When CsRh<sub>2</sub>As<sub>2</sub> in I4/mmm is calculated with rev-vdW-DF2, the crystallographic density D<sub>x</sub> is 6.87 g/cm³, the formation energy with respect to competing phases is -127 meV per atom and the electronic DOS g(E<sub>F</sub>) is 0.30 per eV per atom. When BiScTe<sub>2</sub> in R-3m is calculated with r2SCAN+rVV10, the crystallographic density D<sub>x</sub> is 6.45 g/cm³, the formation energy with respect to competing phases is 179 meV per atom, the E<sub>coh</sub> per atom is 3.72 eV atom⁻¹ and the electronic DOS g(E<sub>F</sub>) is 0.26 per eV per atom. When Pd<sub>2</sub>Se<sub>3</sub> in Pmmn is calculated with optB86b-vdW, the crystallographic density D<sub>x</sub> is 6.31 g/cm³, the formation energy with respect to competing phases is 56 meV per atom and the electronic DOS g(E<sub>F</sub>) is 0.11 per eV per atom. We ran r²SCAN on GaSiO<sub>3</sub> in P2<sub>1</sub> and found that its crystallographic density D<sub>x</sub> is 3.27 g/cm³, its formation energy with respect to competing phases is 88 meV per atom and its E<sub>coh</sub> per atom is 5.64 eV atom⁻¹. We ran HSE06+D3 on Sb2Se3 in R-3m and found that its crystallographic density D<sub>x</sub> is 6.27 g/cm³ and its formation energy with respect to competing phases is 21 meV per atom. Experiment gives Sb2Se3 (Pnma) a density of 5.81 g/cm³ (300 K). We ran r2SCAN+rVV10 on GeCl4 in P21/c and found that its crystallographic density D<sub>x</sub> is 2.53 g/cm³, its formation energy with respect to competing phases is -337 meV per atom and its E<sub>coh</sub> per atom is 3.02 eV atom⁻¹. We ran OFR2 on Heusler Co<sub>2</sub>MnGe and found that its crystallographic density D<sub>x</sub> is 9.01 g/cm³ and its electronic DOS g(E<sub>F</sub>) is 0.32 per eV per atom. We ran r2SCAN+rVV10 on chalcopyrite CuGaSe2 in I-42d and found that its crystallographic density D<sub>x</sub> is 5.62 g/cm³, its formation energy with respect to competing phases is -39 meV per atom and its E<sub>coh</sub> per atom is 3.70 eV atom⁻¹. Measurements on it find a density of 5.56 g/cm³ (chalcopyrite) and a cohesive energy of 3.456 eV per atom (heat of atomization). When Sc2TeSe2 in Fddd is calculated with r2SCAN+rVV10, the crystallographic density D<sub>x</sub> is 4.81 g/cm³, the formation energy with respect to competing phases is 16 meV per atom and the E<sub>coh</sub> per atom is 5.05 eV atom⁻¹. We ran r²SCAN on Mg<sub>2</sub>CdSeS<sub>2</sub> in Cmc2<sub>1</sub> and found that its crystallographic density D<sub>x</sub> is 3.42 g/cm³, its formation energy with respect to competing phases is 41 meV per atom and its E<sub>coh</sub> per atom is 3.49 eV atom⁻¹. When scheelite-type RbReO<sub>4</sub> is calculated with r2SCAN+rVV10, the crystallographic density D<sub>x</sub> is 5.15 g/cm³, the formation energy with respect to competing phases is -171 meV per atom and the E<sub>coh</sub> per atom is 5.43 eV atom⁻¹. As measured, it has a density of 4.99 g/cm³ (H0_4). We ran r2SCAN+rVV10 on wurtzite-kesterite Cu<sub>2</sub>ZnSiS<sub>4</sub> and found that its crystallographic density D<sub>x</sub> is 4.08 g/cm³, its formation energy with respect to competing phases is -19 meV per atom and its E<sub>coh</sub> per atom is 4.06 eV atom⁻¹. In experiments on Cu2ZnSiS4 (orthorhombic, Pmn21), the density is 3.964 g/cm³ (calculated from X-ray cell). We ran r²SCAN on U<sub>2</sub>Ni<sub>3</sub>Si<sub>6</sub> in Cmmm and found that its crystallographic density D<sub>x</sub> is 8.07 g/cm³, its formation energy with respect to competing phases is -10 meV per atom, its E<sub>coh</sub> per atom is 5.40 eV atom⁻¹ and its electronic DOS g(E<sub>F</sub>) is 0.47 per eV per atom. When AsTeS<sub>3</sub> in P2<sub>1</sub>/m is calculated with r2SCAN+rVV10, the crystallographic density D<sub>x</sub> is 4.11 g/cm³, the E<sub>coh</sub> per atom is 2.91 eV atom⁻¹ and the electronic DOS g(E<sub>F</sub>) is 0.311 per eV per atom. We ran r²SCAN on CaAl2SiN4 in I-42m and found that its crystallographic density D<sub>x</sub> is 3.32 g/cm³, its formation energy with respect to competing phases is 174 meV per atom and its E<sub>coh</sub> per atom is 5.51 eV atom⁻¹. We ran r²SCAN on TaSiAs in P4/nmm and found that its crystallographic density D<sub>x</sub> is 9.78 g/cm³, its formation energy with respect to competing phases is -50 meV per atom, its E<sub>coh</sub> per atom is 5.68 eV atom⁻¹ and its electronic DOS g(E<sub>F</sub>) is 0.24 per eV per atom. When PrYCo<sub>4</sub> in F-43m is calculated with r²SCAN, the crystallographic density D<sub>x</sub> is 8.06 g/cm³, the formation energy with respect to competing phases is 121 meV per atom and the electronic DOS g(E<sub>F</sub>) is 1.03 per eV per atom. We ran r²SCAN on YHfZr<sub>2</sub>N<sub>4</sub> in R3m and found that its crystallographic density D<sub>x</sub> is 8.43 g/cm³, its formation energy with respect to competing phases is 25 meV per atom, its E<sub>coh</sub> per atom is 7.07 eV atom⁻¹ and its electronic DOS g(E<sub>F</sub>) is 0.29 per eV per atom. When Cs<sub>2</sub>Se<sub>5</sub> in P2<sub>1</sub>2<sub>1</sub>2<sub>1</sub> is calculated with r2SCAN+rVV10, the crystallographic density D<sub>x</sub> is 4.52 g/cm³, the formation energy with respect to competing phases is -9 meV per atom and the E<sub>coh</sub> per atom is 2.90 eV atom⁻¹. When AgCr<sub>3</sub>O<sub>8</sub> in C2/m is calculated with r2SCAN+U+rVV10, the crystallographic density D<sub>x</sub> is 4.19 g/cm³ and the formation energy with respect to competing phases is 6 meV per atom. When V<sub>3</sub>MoO<sub>6</sub> in R3 is calculated with r2SCAN+U+rVV10, the crystallographic density D<sub>x</sub> is 5.44 g/cm³ and the formation energy with respect to competing phases is 14 meV per atom. We ran r2SCAN+U on MgNiGe<sub>2</sub>O<sub>6</sub> in R3 and found that its crystallographic density D<sub>x</sub> is 5.57 g/cm³ and its formation energy with respect to competing phases is 16 meV per atom. We ran r²SCAN on FeCo<sub>4</sub>Ni<sub>8</sub> in C2/m and found that its crystallographic density D<sub>x</sub> is 9.11 g/cm³, its formation energy with respect to competing phases is 35 meV per atom, its E<sub>coh</sub> per atom is 4.70 eV atom⁻¹ and its electronic DOS g(E<sub>F</sub>) is 0.82 per eV per atom. When Ca<sub>2</sub>Pt<sub>2</sub>Zn in Immm is calculated with r2SCAN+rVV10, the crystallographic density D<sub>x</sub> is 8.64 g/cm³, the formation energy with respect to competing phases is -31 meV per atom, the E<sub>coh</sub> per atom is 4.59 eV atom⁻¹ and the electronic DOS g(E<sub>F</sub>) is 0.40 per eV per atom. When Ti3ZnN in Cmcm is calculated with r²SCAN, the crystallographic density D<sub>x</sub> is 5.48 g/cm³, the formation energy with respect to competing phases is -25 meV per atom, the E<sub>coh</sub> per atom is 5.07 eV atom⁻¹ and the electronic DOS g(E<sub>F</sub>) is 0.66 per eV per atom. When rhombohedral Al4C3 in R-3m is calculated with rev-vdW-DF2, the crystallographic density D<sub>x</sub> is 2.95 g/cm³ and the formation energy with respect to competing phases is -178 meV per atom. Measurements on it find a density of 2.99 g/cm³ (theoretical density). When ReTeSe in F-43m is calculated with r2SCAN+rVV10, the crystallographic density D<sub>x</sub> is 9.74 g/cm³, the formation energy with respect to competing phases is 14 meV per atom and the E<sub>coh</sub> per atom is 4.71 eV atom⁻¹. We ran r²SCAN on AcAu<sub>3</sub>Ga<sub>2</sub> in Pnma and found that its crystallographic density D<sub>x</sub> is 12.36 g/cm³, its E<sub>coh</sub> per atom is 3.89 eV atom⁻¹ and its electronic DOS g(E<sub>F</sub>) is 0.309 per eV per atom. When YTi<sub>2</sub>O<sub>5</sub> in Pmn2<sub>1</sub> is calculated with r2SCAN+U, the crystallographic density D<sub>x</sub> is 4.30 g/cm³ and the formation energy with respect to competing phases is 71 meV per atom. We ran r2SCAN+rVV10 on Ca4YO(BO3)3 in Cm and found that its crystallographic density D<sub>x</sub> is 3.33 g/cm³, its formation energy with respect to competing phases is 5 meV per atom and its E<sub>coh</sub> per atom is 6.63 eV atom⁻¹. Experimentally, Ca4YO(BO3)3 (Cm) has a density of 3.269 g/cm³. We ran r²SCAN on TeO<sub>3</sub> in R-3c and found that its crystallographic density D<sub>x</sub> is 6.32 g/cm³, its formation energy with respect to competing phases is -52 meV per atom and its E<sub>coh</sub> per atom is 3.63 eV atom⁻¹. When it is measured, the density is 5.07 g/cm³. When BiRu<sub>2</sub>O<sub>6</sub> in P-31m is calculated with r²SCAN, the crystallographic density D<sub>x</sub> is 7.31 g/cm³, the formation energy with respect to competing phases is 28 meV per atom and the E<sub>coh</sub> per atom is 4.71 eV atom⁻¹.